Simulation summary

intermediate in the aqueous cleavage of the Ge-F bond of Ge(OH)3-F by HF, 3 further explicit waters, etchant at 1 mol/L, associative path; at this point: adduct | B3LYP-D4/C-PCM | Ge-F distance (bond to the leaving group): 1.851 Å